Computed values

rev-vdW-DF2 run on Ta(HCl)NCl4 adsorbed on N-terminated ε-TaN(10-11) (remark: some starts fell apart, so it may be short-lived) finished: shortest bond from adsorbate Ta to surface Ta = 3.28 Å, shortest bond from adsorbate Cl to surface Ta = 2.57 Å, shortest bond from adsorbate N to surface Ta = 2.09 Å, longest Ta-Cl bond length within the adsorbate = 3.04 Å, Cl-H bond length within the adsorbate = 1.30 Å, Ta-N bond length within the adsorbate = 1.81 Å
r²SCAN + T-matrix and Boltzmann transport run on β-gallium(III) oxide (C2/m), Ga vacancy, octahedral Ga site, charge -3, no free-carrier scattering, 1e20 defects/cm³, averaged over directions (remark: this method missed its lab check on dopants that give free carriers; the defect's scattering is probably a little low; a lower structure may have been missed; this charge state may not be the stable one) finished: lattice thermal conductivity at 200 K = 19.9 W/(m K), lattice thermal conductivity at 400 K = 10.6 W/(m K), lattice thermal conductivity at 600 K = 7.37 W/(m K)